DFT results

With DFT-LDA, we obtain for MnBi2Se2Te2 [R3m] a net magnetic moment of 0.71 μB/atom.